DFT results

MgSrBaS2Br2 in No. 63 by hybrid DFT (HSE06) => excess enthalpy over a mechanical mixture of I4/mmm Ba2MgS2Br2 and I4/mmm Sr2MgS2Br2 3.717 meV per atom
Mg2Sr3BaS4Br4 in No. 38 by AM05 (remark: doubtful: it includes the strain energy of another functional's geometry) => excess enthalpy over a mechanical mixture of I4/mmm Ba2MgS2Br2 and I4/mmm Sr2MgS2Br2 2.129 meV per atom